First-principles data

gas-phase reaction Si2H6 → SiH2(SiH3) + H by a collision-limit estimate on ωB97M(2)//PBE0-D3(BJ) (remark: not checked against measurements) => log₁₀ of the upper-bound high-pressure-limit rate coefficient in s⁻¹ at 200 °C -23.7, log₁₀ of the upper-bound high-pressure-limit rate coefficient in s⁻¹ at 300 °C -16.5, log₁₀ of the upper-bound high-pressure-limit rate coefficient in s⁻¹ at 400 °C -11.4
the gas-phase reaction SiF4 → SiF3 + F by a collision-limit estimate on ωB97M(2)//PBE0-D3(BJ) (remark: not checked against measurements) => log₁₀ of the upper-bound high-pressure-limit rate coefficient in s⁻¹ at 200 °C -56.3, log₁₀ of the upper-bound high-pressure-limit rate coefficient in s⁻¹ at 300 °C -43.3, log₁₀ of the upper-bound high-pressure-limit rate coefficient in s⁻¹ at 400 °C -34.2
gas-phase reaction [Mg(NHMe)2]2 → 2 Mg(NHMe)2 by a collision-limit estimate on PBE0-D3(BJ) (remark: not checked against measurements) => log₁₀ of the upper-bound high-pressure-limit rate coefficient in s⁻¹ at 200 °C -8.9, log₁₀ of the upper-bound high-pressure-limit rate coefficient in s⁻¹ at 300 °C -3.9, log₁₀ of the upper-bound high-pressure-limit rate coefficient in s⁻¹ at 400 °C -0.4
gas-phase reaction [Y(NEtMe)3]2 → 2 Y(NEtMe)3 by a collision-limit estimate on ωB97M-V//PBE0-D3(BJ) (remark: not checked against measurements) => log₁₀ of the upper-bound high-pressure-limit rate coefficient in s⁻¹ at 200 °C -7.7, log₁₀ of the upper-bound high-pressure-limit rate coefficient in s⁻¹ at 300 °C -2.9, log₁₀ of the upper-bound high-pressure-limit rate coefficient in s⁻¹ at 400 °C 0.5
the gas-phase reaction Ir(Me-amd)(cod) → Ir(Me-amd) + cod, Me-amd: N,N'-dimethylacetamidinato, cod: 1,5-cyclooctadiene by a collision-limit estimate on ωB97M-V//PBE0-D3(BJ) (remark: not checked against measurements) => log₁₀ of the upper-bound high-pressure-limit rate coefficient in s⁻¹ at 200 °C -30.4, log₁₀ of the upper-bound high-pressure-limit rate coefficient in s⁻¹ at 300 °C -21.4, log₁₀ of the upper-bound high-pressure-limit rate coefficient in s⁻¹ at 400 °C -15.1
gas-phase reaction BiMe2(OH) → BiMe2 + OH by a collision-limit estimate on ωB97M-V//PBE0-D3(BJ) (remark: not checked against measurements) => log₁₀ of the upper-bound high-pressure-limit rate coefficient in s⁻¹ at 200 °C -15.9, log₁₀ of the upper-bound high-pressure-limit rate coefficient in s⁻¹ at 300 °C -10.1, log₁₀ of the upper-bound high-pressure-limit rate coefficient in s⁻¹ at 400 °C -6.1
gas-phase reaction Mo(CO)5(NCMe) → Mo(CO)4(NCMe) + CO, NCMe: acetonitrile by a collision-limit estimate on PBE0-D3(BJ) (remark: not checked against measurements) => log₁₀ of the upper-bound high-pressure-limit rate coefficient in s⁻¹ at 200 °C 1.2, log₁₀ of the upper-bound high-pressure-limit rate coefficient in s⁻¹ at 300 °C 4.3, log₁₀ of the upper-bound high-pressure-limit rate coefficient in s⁻¹ at 400 °C 6.5
gas-phase reaction SnHBr3 → SnBr3 + H by a collision-limit estimate on r2SCAN-D4//PBE0-D3(BJ) (remark: not checked against measurements) => log₁₀ of the upper-bound high-pressure-limit rate coefficient in s⁻¹ at 200 °C -12.3, log₁₀ of the upper-bound high-pressure-limit rate coefficient in s⁻¹ at 300 °C -7.2, log₁₀ of the upper-bound high-pressure-limit rate coefficient in s⁻¹ at 400 °C -3.7